At the r²SCAN level, MgHfAg4 [Cmmm] shows a cell length a of 4.904 Å, a cell length b of 8.911 Å, a c-axis length of 4.932 Å, a ρ of 9.775 g cm⁻³, a ⟨d$_{NN}$⟩ of 2.865 Å and a minimum first-shell coordination distance d$_{min}$ of Hf of 2.866 Å.

At the r²SCAN level, Hf$_{4}$PdGa [#97] shows a cell length a of 6.671 Å, a c-axis length of 5.269 Å, a ρ of 12.61 g cm⁻³ and a ⟨d$_{NN}$⟩ of 2.775 Å.